First-principles data

monoclinic ZrO₂ (P2₁/c) by DFT-r2SCAN => electric field gradient Vzz at Zr 5.54 ×10²¹ V/m², ηQ(Zr) 0.05, modulus of the zirconium nuclear quadrupole coupling e²Qq/h 23.6 MHz, highest Zr NQR frequency 7.07 MHz
Sr₅Ca₃CoFe₇O₂₄ (Cm) by r2SCAN+U => electric field gradient Vzz at Co 19.4 ×10²¹ V/m², ηQ(Co) 0.11, modulus of the cobalt nuclear quadrupole coupling e²Qq/h 197 MHz, highest Co NQR frequency 42.1 MHz
FrP₂IO₈ (C2/m) by DFT-r2SCAN => electric field gradient Vzz at Fr -13.2 ×10²¹ V/m², ηQ(Fr) 0.62, electric field gradient Vzz at P -5.32 ×10²¹ V/m², ηQ(P) 0.09, electric field gradient Vzz at I -14.0 ×10²¹ V/m², ηQ(I) 0.13
Cs₂Pb(NO₃)₂Cl₂ (I4₁/amd) by DFT-r2SCAN => electric field gradient Vzz at N 0.26 ×10²¹ V/m², ηQ(N) 0.03, modulus of the nitrogen nuclear quadrupole coupling e²Qq/h 0.131 MHz, highest N NQR frequency 0.099 MHz, electric field gradient Vzz at Cl 8.26 ×10²¹ V/m², ηQ(Cl) 0.32
C₃₀H₂₈Cu₂N₆O₁₂ (P1̄) by r2SCAN+rVV10 => electric field gradient Vzz at Cu -12.6 ×10²¹ V/m², ηQ(Cu) 0.69, modulus of the copper nuclear quadrupole coupling e²Qq/h 67.1 MHz, highest Cu NQR frequency 36.1 MHz
Ag₂HgGeTeSe₃ (Cm) by r2SCAN+rVV10 => electric field gradient Vzz at Ag -6.14 ×10²¹ V/m², ηQ(Ag) 0.55, electric field gradient Vzz at Ge -1.13 ×10²¹ V/m², ηQ(Ge) 0.63, modulus of the germanium nuclear quadrupole coupling e²Qq/h 5.36 MHz, highest Ge NQR frequency 0.864 MHz
Sr₂CuRuO₆ (I4/m) by r2SCAN+U => electric field gradient Vzz at Sr -3.60 ×10²¹ V/m², ηQ(Sr) 0.00, modulus of the strontium nuclear quadrupole coupling e²Qq/h 26.6 MHz, highest Sr NQR frequency 4.43 MHz, electric field gradient Vzz at Cu -17.8 ×10²¹ V/m², ηQ(Cu) 0.00
VPd₆Pt₂ (Fmmm) by DFT-r2SCAN => electric field gradient Vzz at V 1.46 ×10²¹ V/m², ηQ(V) 0.80, modulus of the vanadium nuclear quadrupole coupling e²Qq/h 1.84 MHz, highest V NQR frequency 0.367 MHz
IrZnBi (I4/mmm) by DFT-r2SCAN => electric field gradient Vzz at Zn 11.3 ×10²¹ V/m², ηQ(Zn) 0.88, modulus of the zinc nuclear quadrupole coupling e²Qq/h 33.2 MHz, highest Zn NQR frequency 8.97 MHz, electric field gradient Vzz at Bi -11.3 ×10²¹ V/m², ηQ(Bi) 0.00
Cs₂BaNpO₅ (Immm) by r2SCAN+U => electric field gradient Vzz at Cs -17.6 ×10²¹ V/m², ηQ(Cs) 0.03, modulus of the cesium nuclear quadrupole coupling e²Qq/h 1.46 MHz, highest Cs NQR frequency 0.312 MHz, electric field gradient Vzz at Ba 15.7 ×10²¹ V/m², ηQ(Ba) 0.30
Rb₃ThF₇ (Cm) by DFT-r2SCAN => electric field gradient Vzz at Th 5.50 ×10²¹ V/m², ηQ(Th) 0.25, modulus of the thorium nuclear quadrupole coupling e²Qq/h 414 MHz, highest Th NQR frequency 123 MHz
Mg₂Pd₄Ag₃ (C2/m) by DFT-r2SCAN => electric field gradient Vzz at Mg -0.46 ×10²¹ V/m², ηQ(Mg) 0.88, modulus of the magnesium nuclear quadrupole coupling e²Qq/h 2.20 MHz, highest Mg NQR frequency 0.593 MHz
CaLa₅S₆ (C2/m) by r2SCAN+rVV10 => electric field gradient Vzz at Ca -0.03 ×10²¹ V/m²
CoPS (Pbca) by DFT-r2SCAN => electric field gradient Vzz at S 7.88 ×10²¹ V/m², ηQ(S) 0.20, modulus of the sulfur nuclear quadrupole coupling e²Qq/h 13.2 MHz, highest S NQR frequency 6.65 MHz
(H₃O)Cl·5H₂O (Pbcm) by r2SCAN+rVV10 => electric field gradient Vzz at Cl 2.69 ×10²¹ V/m², ηQ(Cl) 0.05, modulus of the chlorine nuclear quadrupole coupling e²Qq/h 5.31 MHz, highest Cl NQR frequency 2.66 MHz
ScZrCSe (P-6m2) by DFT-r2SCAN => electric field gradient Vzz at Sc -0.18 ×10²¹ V/m², ηQ(Sc) 0.00, modulus of the scandium nuclear quadrupole coupling e²Qq/h 0.945 MHz, highest Sc NQR frequency 0.203 MHz, electric field gradient Vzz at Zr 2.20 ×10²¹ V/m², ηQ(Zr) 0.00
Co8MnS8 (Fm-3m) by DFT-r2SCAN => electric field gradient Vzz at Co -3.57 ×10²¹ V/m², ηQ(Co) 0.54, modulus of the cobalt nuclear quadrupole coupling e²Qq/h 36.2 MHz, highest Co NQR frequency 7.53 MHz, electric field gradient Vzz at Mn -0.17 ×10²¹ V/m², ηQ(Mn) 0.00
CaAu₇Ga₂Sn₂ (Cmmm) by DFT-r2SCAN => electric field gradient Vzz at Ca 1.21 ×10²¹ V/m², ηQ(Ca) 0.78, modulus of the calcium nuclear quadrupole coupling e²Qq/h 1.20 MHz, highest Ca NQR frequency 0.240 MHz, electric field gradient Vzz at Ga -2.15 ×10²¹ V/m², ηQ(Ga) 0.26
Sc₃Pd₂Zn₃ (P6̄2m) by DFT-r2SCAN => electric field gradient Vzz at Sc 3.11 ×10²¹ V/m², ηQ(Sc) 0.05, modulus of the scandium nuclear quadrupole coupling e²Qq/h 16.6 MHz, highest Sc NQR frequency 3.55 MHz, electric field gradient Vzz at Pd 12.3 ×10²¹ V/m², ηQ(Pd) 0.00
C₇H₆N₄S (P1̄) by r2SCAN+rVV10 => electric field gradient Vzz at S 21.1 ×10²¹ V/m², ηQ(S) 0.38, modulus of the sulfur nuclear quadrupole coupling e²Qq/h 35.4 MHz, highest S NQR frequency 18.1 MHz
SrCdGe (Pnma) by DFT-r2SCAN => electric field gradient Vzz at Ge 7.07 ×10²¹ V/m², ηQ(Ge) 0.91, modulus of the germanium nuclear quadrupole coupling e²Qq/h 33.5 MHz, highest Ge NQR frequency 5.19 MHz
RbK₃Ru₂O₈ (P3̄m1) by DFT-r2SCAN => electric field gradient Vzz at Rb -8.67 ×10²¹ V/m², ηQ(Rb) 0.00, modulus of the rubidium nuclear quadrupole coupling e²Qq/h 28.0 MHz, highest Rb NQR frequency 14.0 MHz, electric field gradient Vzz at Ru 0.72 ×10²¹ V/m², ηQ(Ru) 0.06
Ti₃Te (P2₁/m) by DFT-r2SCAN => electric field gradient Vzz at Te -10.7 ×10²¹ V/m², ηQ(Te) 0.59
FeNi3Rh (Cmcm) by DFT-r2SCAN => electric field gradient Vzz at Fe 2.13 ×10²¹ V/m², ηQ(Fe) 0.35, electric field gradient Vzz at Rh 4.22 ×10²¹ V/m², ηQ(Rh) 0.32